We ran r²SCAN shifted to the HSE06 gap+SOC on monoclinic Sr4BiSbBr2 [P2/m, no. 10] and found that its long-wavelength index of refraction is 2.56, its ε_inf is 6.55, its refractive index at a wavelength of 589 nm is 2.84, its long-wavelength birefringence is 0.036, its double refraction for 589 nm light is 0.222 and its energy at which direct absorption first reaches 1 per micrometre is 1.15 eV.

We ran r²SCAN on tetragonal Ag4ZnF6 [P4/mnc, no. 128] and found that its average partial charge on silver by Bader partitioning is 0.77 e, its average partial charge on zinc by Bader partitioning is 1.45 e and its average partial charge on fluorine by Bader partitioning is -0.75 e.

We ran r²SCAN on orthorhombic Sr2Ga2F10·H2O [Cmce, no. 64] and found that its Eg (r2SCAN, no SOC) is 6.74 eV.

We ran r²SCAN on tetragonal Pd7Bi2SbAs2 [I4/mmm, no. 139] and found that its N(EF) with SOC is 0.46 per eV per atom.

We ran r²SCAN on tetragonal BaIr2GeB [I4mm, no. 107] and found that its real part of the relative permittivity at 633 nm is 4.9 and its ε2 at 633 nm is 12.

We ran r²SCAN on tetragonal Ca2MgIn5 [I4/mmm, no. 139] and found that its elastic tensor component C11 is 84.6 GPa, its elastic tensor component C12 is 15.0 GPa, its elastic tensor component C13 is 26.7 GPa, its elastic tensor component C33 is 82.2 GPa, its elastic tensor component C44 is 33.4 GPa and its elastic tensor component C66 is 26.9 GPa.

When ErCu4Al8 [I4/mmm] is calculated with r²SCAN, the formation energy from the elements is -0.34 eV atom⁻¹.

We ran r²SCAN on VRh4Zn3 [R-3m] and found that its n(V 3d) per atom summed over filled states is 3.7, its centroid of the occupied V 3d PDOS (EF = 0) is -2.87 eV, its n(Rh 4d) per atom summed over filled states is 8.6, its centroid of the occupied Rh 4d PDOS (EF = 0) is -2.66 eV, its n(Zn 3d) per atom summed over filled states is 10 and its centroid of the occupied Zn 3d PDOS (EF = 0) is -7.04 eV.

When Sr2ZnUS5 [Cmc21] is calculated with r²SCAN shifted to the HSE06 gap, the a-axis refractive index at 589 nm is 2.98, the refractive index for 589 nm light polarised parallel to the b-axis is 2.39 and the refractive index nc at 589 nm is 2.35.

When tetragonal Ca3Mg2In [P4/mmm, no. 123] is calculated with r²SCAN, the interband contribution to ε2 at 0.5 eV is 64, the interband contribution to ε2 at 0.75 eV is 17, the interband contribution to ε2 at 1 eV is 7.3, the interband contribution to ε2 at 1.25 eV is 7.8, the interband contribution to ε2 at 1.5 eV is 12 and the interband contribution to ε2 at 2 eV is 12.

When KCdIn6 [P4/mmm] is calculated with r²SCAN, the formation energy from the elements is -0.16 eV atom⁻¹.

When monoclinic SrCa7Mn7TiO22 [Cm, no. 8] is calculated with HSE, the theoretical energy gap for one spin direction is 2.77 eV.